Simulation summary

compound & symmetry & functional & result \\
\hline
LiZnSb & F-43m & r²SCAN & theoretical least direct gap slope with log volume -5.50 eV; hydrostatic bulk modulus 47.4 GPa \\
Bi3InTa4O16 & P1 & r²SCAN & theoretical least direct gap slope with log volume 1.74 eV; hydrostatic bulk modulus 125 GPa \\
Sr3Mn2O6 & I4/mmm & r²SCAN+U & theoretical least direct gap slope with log volume -0.38 eV; log moment slope with log volume 0.26; hydrostatic bulk modulus 126 GPa \\
Ba2SrGa2As4 & C2/m & r²SCAN+rVV10 & theoretical least direct gap slope with log volume 1.30 eV; hydrostatic bulk modulus 42.7 GPa \\